DFT results

[r²SCAN] interface between ScNiSi and diamond(111): energy per unit interface area = 3.12 J m⁻²
[r²SCAN] interface between Ti3Au and SiGe(110): energy per unit interface area = -0.04 J m⁻²
[r²SCAN] interface between Pd3P and InAlAs2(001): energy per unit interface area = 0.54 J m⁻²
[r2SCAN+rVV10 with HSE06 band edges] CuAl2(211)/B6As(10-11) Schottky contact (remark: this method failed a lab check: a barrier's change between two metals on one substrate): n-type Schottky barrier height = 1.29 eV, p-type Schottky barrier height = 2.10 eV
[r2SCAN+rVV10 with HSE06 band edges] R3m MoS2(0001) on P63/mmc BN(0001): E_v(film) - E_v(substrate) = 0.89 eV, E_c(film) - E_c(substrate) = -3.22 eV
[r2SCAN+rVV10] NbSe2–single-layer InSe interface: unrelaxed separation energy per unit area = 0.249 J m⁻², interlayer distance = 3.38 angstrom, contact work function = 5.801 eV, change in vacuum level upon adsorption of the 2D material = -0.207 eV
[HSE06+SOC] Ge/In0.625Al0.375P heterojunction, pseudomorphic on GaAs(110): E_v(first layer) - E_v(second layer) = 1.161 eV, calculated band gap E_g of the first layer = 0.711 eV, calculated band gap E_g of the second layer = 2.078 eV
[r²SCAN] interface between TiNi3 and diamond(111): energy per unit interface area = 3.40 J m⁻²
[r2SCAN+rVV10 with HSE06 band edges] AlGaN2(100) [wurtzite (11-20)]/Si3Ge(112) [diamond structure (110)]: E_v(film) - E_v(substrate) = -2.37 eV, E_c(film) - E_c(substrate) = 1.20 eV
[r2SCAN+rVV10] SrSe(100) deposited on Lu2Ti2O7(100): ideal work of separation (W_sep) = 0.66 J m⁻², smallest cross-interface atomic separation = 2.32 angstrom, interfacial dipole shift = -0.78 eV
[r2SCAN+rVV10] FePt(100) deposited on CdCN2(01-12): smallest cross-interface atomic separation = 2.03 angstrom, interfacial dipole shift = -0.17 eV
[r2SCAN+rVV10 with HSE06 band edges] Pm-3m LaAlO3(110) on F-43m BN(110): E_v(film) - E_v(substrate) = -1.88 eV, E_c(film) - E_c(substrate) = -2.80 eV
[a dielectric-dependent hybrid+SOC] β-AlIn0.25Ga0.75O3/β-AlIn0.5Ga0.5O3 on β-AlIn0.25Ga0.75O3(001) (remark: this method failed a lab check: barrier for holes): E_v(first layer) - E_v(second layer) = -0.227 eV
[r2SCAN+rVV10] R-3c Al2O3(0001) on P-3m1 BaMg2Bi2(0001): ideal work of separation (W_sep) = 1.94 J m⁻², smallest cross-interface atomic separation = 2.25 angstrom, interfacial dipole shift = -0.60 eV
[r²SCAN] crystalline Ti3Ir on amorphous HfSiO4 (remark: a learned potential made the glass; this method failed its lab check): Φ_m,eff = 3.830 eV
[r2SCAN+rVV10] Pt3Sn(111)–V-terminated VB2(0001) (aluminium diboride structure) interface: separation work = 4.57 J m⁻², Young–Dupré contact angle = 0 °, interfacial distance = 2.23 angstrom